{"formula": "AuCu4In", "sg": "F-43m", "case": "Ag substituting for In, on 1 of 4 sublattice sites", "xc": "r²SCAN", "density of states within about 0.4 eV of the Fermi level [states/eV per atom]": 0.317}